Sc2SiGeO7 (Cm) | hybrid DFT (HSE06) | calculated energy gap: 6.47 eV